compound	symmetry	case	method	remark	result
V2TaHfC4	C2/m	[100] axis strained uniaxially by +1.5%	r2SCAN	-	longest Hf–neighbour distance in the first coordination sphere 2.257 Å; mean strain normal to the load axis -0.325 %
Ag7Ge	Fm-3m	-0.5% equibiaxial strain in (001)	HSE06	-	calculated band-gap energy 0.00 eV
VGaF3	Pm-3m	-1% biaxial strain in the (001) plane	r2SCAN0	-	total magnetic moment per atom 0.00 Bohr magnetons per atom
Ga4InN3Sb2	Imm2	-	LDA	doubtful: it includes the strain energy of another functional's geometry	ΔE_f -0.24 eV per atom